Simulation summary

When Zr3O(10-10) (R-3c) (8.1 Å thick) is calculated with r²SCAN+rVV10 (remark: doubtful: it includes the strain energy of another functional's geometry), the specific surface energy is 2.17 J/m^2.
When Zn3HgS3Te(11-20) (P3m1) (4.0 Å thick) is calculated with DFT (r2SCAN), the specific surface energy is 0.22 J/m^2.
When the (11-20) surface of AgBr3 (R-3m) (4.2 Å film) is calculated with SCAN (remark: doubtful: it includes the strain energy of another functional's geometry), the specific surface energy is 0.08 J/m^2.
We ran DFT (PBEsol) on the (100) surface of YTaAl (P4/nmm) (4.1 Å film) and found that its specific surface energy is 1.67 J/m^2.
We ran MS-PBEl on Ir5Mo(110) (C2/m) (10.4 Å thick) (remark: doubtful: it includes the strain energy of another functional's geometry) and found that its specific surface energy is 3.45 J/m^2.
When the (010) surface of Hf5ZrRu6 (Cmmm) (20.5 Å film) is calculated with DFT (PBEsol), the specific surface energy is 2.54 J/m^2.
We ran HSEsol on the (100) surface of CdHg2SeO6 (P-1) (11.9 Å film) (remark: doubtful: it includes the strain energy of another functional's geometry) and found that its specific surface energy is 0.72 J/m^2.
When Pb4SSe2Te(110) (P4/mmm) (6.2 Å thick) is calculated with hybrid DFT (HSE06), the specific surface energy is 0.06 J/m^2.
When Zr2Sc3N4(10-11) (R-3m) (8.3 Å thick) is calculated with r²SCAN+SOC (remark: doubtful: it includes the strain energy of another functional's geometry), the specific surface energy is 2.70 J/m^2.
When In2TeSe(11-20) (R-3m) (8.5 Å thick) is calculated with GAM, the specific surface energy is 0.12 J/m^2.
When the (100) surface of W2CoPt (I4/mmm) (3.8 Å film) is calculated with EAM (force field), the specific surface energy is 2.42 J/m^2.
We ran DFT (r2SCAN) on HfBaP2(11-20) (R-3m) (9.7 Å thick) and found that its specific surface energy is 0.91 J/m^2.
We ran PET-OMat-S (machine-learned potential) on RbCl3(100) (P-1) (16.5 Å thick) and found that its specific surface energy is 0.05 J/m^2.
When ZrYGe(001) (I4/mmm) (7.9 Å thick) is calculated with DFT (PBEsol), the specific surface energy is 0.96 J/m^2.
When the (100) surface of Ti3CN2 (P4/nmm) (9.0 Å film) is calculated with DFT (r2SCAN), the specific surface energy is 3.27 J/m^2.
When CuAuTiHf(110) (P4mm) (11.6 Å thick) is calculated with HISS (remark: doubtful: it includes the strain energy of another functional's geometry), the specific surface energy is 1.88 J/m^2.
When Au4Si(001) (C2221) (7.8 Å thick) is calculated with HSE12s (remark: doubtful: it includes the strain energy of another functional's geometry), the specific surface energy is 0.88 J/m^2.
When PdY2Ge2(100) (P4/mbm) (10.1 Å thick) is calculated with optB88-vdW (remark: doubtful: it includes the strain energy of another functional's geometry), the specific surface energy is 1.30 J/m^2.
We ran r²SCAN+SOC on Ti5Te4(110) (I4/m) (21.4 Å thick) (remark: doubtful: it includes the strain energy of another functional's geometry) and found that its specific surface energy is 0.41 J/m^2.
When Pd2PtHf(001) (Cmcm) (9.2 Å thick) is calculated with DFT (LDA) (remark: doubtful: it includes the strain energy of another functional's geometry), the specific surface energy is 2.12 J/m^2.
When La2GeS5(100) (Pbam) (11.6 Å thick) is calculated with optB88-vdW (remark: doubtful: it includes the strain energy of another functional's geometry), the specific surface energy is 0.73 J/m^2.
When BiInAg(001) (Immm) (17.6 Å thick) is calculated with PET-OMAD-S (machine-learned potential), the specific surface energy is 0.74 J/m^2.
We ran DFT (LDA) on Cu2LaP2(100) (P4/nmm) (8.4 Å thick) (remark: doubtful: it includes the strain energy of another functional's geometry) and found that its specific surface energy is 1.05 J/m^2.
We ran SevenNet-0 (machine-learned potential) on the (110) surface of HfRhNiSn (F-43m) (6.7 Å film) and found that its specific surface energy is 0.95 J/m^2.
We ran r²SCAN+SOC on RhCaSi(100) (P4/nmm) (14.3 Å thick) and found that its specific surface energy is 1.21 J/m^2.
We ran PET-OMAD-S (machine-learned potential) on the (110) surface of LiZrRhSn (F-43m) (9.0 Å film) and found that its specific surface energy is 1.54 J/m^2.
When VMgN2(10-10) (R-3m) (5.8 Å thick) is calculated with hybrid DFT (HSE06) (remark: doubtful: it includes the strain energy of another functional's geometry), the specific surface energy is 2.41 J/m^2.
When In3Pd2(100) (P4/mbm) (3.6 Å thick) is calculated with DFT (PBEsol), the specific surface energy is 1.07 J/m^2.
When ScLuY2O6(11-20) (P-6m2) (5.4 Å thick) is calculated with DFT (r2SCAN), the specific surface energy is 1.48 J/m^2.
When CuTi6Te2(10-10) (P-62m) (18.3 Å thick) is calculated with PET-MAD-S 1.6 (machine-learned potential), the specific surface energy is 1.41 J/m^2.
We ran DFT (PBEsol) on Cu2GeSe2Te(100) (Imm2) (8.1 Å thick) and found that its specific surface energy is 0.36 J/m^2.
When InMgLi2(110) (Fm-3m) (7.0 Å thick) is calculated with rMS-RPBEl (remark: doubtful: it includes the strain energy of another functional's geometry), the specific surface energy is 0.71 J/m^2.